DFT results

PBE+D3(BJ) gives a neutral Se vacancy (site 1 of 3) in Hf2TiSe6 [P-3m1] (36-atom cell) (remark: doubtful) a DOS within ~0.4 eV of EF of 0.310 states/eV per atom.